DFT results

| Crystal | Symmetry | System | Method | Remark | Surface energy γ [J/m²] |
|---|---|---|---|---|---|
| BiCuSeO(100) surface | P4/nmm, #129 | 7.7 Å thick film | LDA | - | 0.63 |
| C54 titanium digermanide(100) surface | - | 3.7 Å thick film | r²SCAN | - | 1.44 |
| InGaSe2 | P4/mmm | (110) surface, 5.7 Å film | PBE | doubtful: it includes the strain energy of another functional's geometry | 0.08 |
| rocksalt yttrium bismuthide(110) surface | - | 13.2 Å thick film | PBEsol | - | 1.05 |
| BaPbSn2S4 | C2/m | (010) surface, 8.4 Å film | PBEsol | - | 0.30 |
| CdSnSb2 | R3m | (11-20) surface, 9.4 Å film | PBE | - | 0.32 |
| Ta2NbP3(10-10) surface | P-62m, #189 | 9.9 Å thick film | PBEsol | - | 2.83 |
| NbPSe(100) surface | Immm, #71 | 8.6 Å thick film | PBE | doubtful: it includes the strain energy of another functional's geometry | 1.17 |